r2SCAN with spin-orbit coupling gives CaN₃Nb₂ (P6₃/mcm, no. 193) a band gap by r2SCAN with spin-orbit coupling of 0.00 eV.
r2SCAN with spin-orbit coupling predicts that α-As2Te3 (C2/m) has a band gap by r2SCAN with spin-orbit coupling of 0.41 eV.
r2SCAN with spin-orbit coupling gives BiNiSe (P2₁3, no. 198) a band gap by r2SCAN with spin-orbit coupling of 0.00 eV.
r2SCAN with spin-orbit coupling gives rhombohedral Bi2Se3 (R-3m) a band gap by r2SCAN with spin-orbit coupling of 0.05 eV.